First-principles data

Compound	Symmetry	System	Method	Remark	A<sub>iso</sub>(¹¹⁵In) [MHz]	¹¹⁵In anisotropic HF coupling A<sub>aniso</sub> (A∥ = A<sub>iso</sub> + 2A_aniso) [MHz]
bixbyite In2O3	Ia-3	Mg on In's site next to Ti on In's site, charge +1, spin 1/2, on the In site with 6 O at a mean 2.18 Å and the In site with 6 O at a mean 2.19 Å, about C1 symmetry, nucleus: In with 6 O at 2.15 to 2.32 Å, 3.65 Å from the atom with the most spin	DFT-HSE06	a lower, rearranged state exists; the isotropic part lacks core polarization	-21.2	-0.80